First-principles data

We ran DFT (PBEsol) on Sr6AsN [C2/m] (-2% uniaxial strain along [100]) and found that its cell volume per atom is 37.9 Å³/atom.